DFT results

Cr2CaF12 (P-1)
functional: hybrid DFT (HSE06)
calculated band gap: 2.8 eV

C2H2ClN3 (Pca2_1)
functional: r²SCAN+rVV10
electron effective mass along the a axis: 1.7 m_e
c-axis electron effective mass: 1.8 m_e
electron effective mass along b: 2.1 m_e